Computed values

AuSrSi (P-6m2, #187)
functional: GGA-PBE
formation enthalpy: -0.6 eV/atom

MgS2 (Pa-3)
functional: HSEsol
formation enthalpy: -1.1 eV/atom

GaZnMg2 (Fm-3m, #225)
functional: r²SCAN
formation enthalpy: -0.1 eV/atom

SnLuNa3O5 (C2/m, #12)
functional: r²SCAN
formation enthalpy: -2.4 eV/atom

cesium hydrosulfide (CsSH) (I4/m, #87)
functional: r2SCANh
formation enthalpy: -0.9 eV/atom
observed: CsSH (Pm-3m): formation enthalpy -263 kJ/mol (298 K)

diiodine pentoxide (I2O5) (Pc, #7)
functional: r²SCAN
formation enthalpy: -0.2 eV/atom
observed: I2O5 (P21/c): formation enthalpy -0.23404 eV/atom (298 K)

CaOs2Si2 (I4/mmm)
functional: r²SCAN
formation enthalpy: -0.6 eV/atom

B2 NaCl (Pm-3m)
functional: r²SCAN
formation enthalpy: -1.9 eV/atom
observed: NaCl (rock salt, Fm-3m): formation enthalpy -98 kcal/mol, or -2.12 eV/atom

TlNaSe2 (R-3m, #166)
functional: r2SCAN+rVV10
formation enthalpy: -0.7 eV/atom

europium(III) hydroxide (Eu(OH)3) (P21/m, #11)
functional: r2SCAN+rVV10
formation enthalpy: -1.9 eV/atom
observed: Eu(OH)3 (amorphous): formation enthalpy -1317 kJ/mol

MnK6S4 (P63mc, #186)
functional: r2SCAN+rVV10
formation enthalpy: -1.3 eV/atom

ReKO2F4 (P-421m, #113)
functional: r2SCAN+rVV10
formation enthalpy: -2.4 eV/atom

YRbF4 (P21/c, #14)
functional: r²SCAN
formation enthalpy: -4.0 eV/atom

Ni3Ta3B2P (P-6, #174)
functional: GGA-PBE
formation enthalpy: -0.6 eV/atom

AlAgSiTe4 (I-4, #82)
functional: HSE
formation enthalpy: -0.3 eV/atom

Al2Fe3Ag5O10 (Pm, #6)
functional: r²SCAN
formation enthalpy: -1.5 eV/atom

Cr2GeS4 (Ima2)
functional: r²SCAN
formation enthalpy: -0.8 eV/atom

Li2Co2S3O12 (Fmm2, #42)
functional: r2SCAN+U
formation enthalpy: -1.7 eV/atom

Li8Sb2Se (I4/mmm)
functional: r2SCAN+rVV10
formation enthalpy: -0.9 eV/atom

SnPtEu (Pnma, #62)
functional: r²SCAN
formation enthalpy: -1.0 eV/atom

Pt3PdS4 (P42/m, #84)
functional: r2SCAN+rVV10
formation enthalpy: -0.5 eV/atom

Nb4B3C2 (Cmcm, #63)
functional: GGA-PBE
formation enthalpy: -0.7 eV/atom

OsOCl2 (Immm, #71)
functional: r2SCAN+rVV10
formation enthalpy: -0.9 eV/atom

RhEu2Si3 (C2221, #20)
functional: r²SCAN
formation enthalpy: -0.7 eV/atom